DFT results

crystal	space group	system	theory	remark	work function φ [eV]
ordered Ta0.5Nb0.5NiAl2	Cm	(010) slab, film thickness 3.8 Å	BEEF-vdW	-	4.38
InZnHf2	-	(110)-oriented film, roughly 8 angstroms thick	DFT-LDA	-	3.80
IrYb	-	(110)-oriented film, t ≈ 12 Å, outermost Ir atoms replaced with Pd	r2SCAN meta-GGA	-	3.45
TiCuGe	I4/mmm	(001) slab, film thickness 13.0 Å	HSE12	-	3.52
Zn4Cr	I4/m	(110) slab, film thickness 8.4 Å	HSE06 hybrid DFT	-	3.99
W2NbS5Te	-	neutral missing W atom (VW) (next to 4 S and 2 Te) in a sheet, calculated in a cell of 27 atoms	r2SCAN+SOC	doubtful	5.24
Sc4RuZn	P4/mmm	(101) surface, 12.4 Å film	optB88-vdW	-	2.32
TiVMoCo	P4mm	(110) surface, 8.5 Å film	DFT (PBEsol)	-	4.50
MoCo2	-	(001) film, about 8 Å thick ({0001} on the underlying hexagonal axes), with Ru for the outermost Co	vdW-DF2	-	5.31
InZnY2	Fm-3m	(110) slab, film thickness 5.1 Å	TM	-	3.54
Ti2Mo3	R-3m	(11-20) surface, 8.8 Å film	r2SCAN+SOC	-	4.63
ZrPdAs2	P4/nmm	(100) slab, film thickness 5.8 Å	r2SCAN+D3(BJ)	-	4.54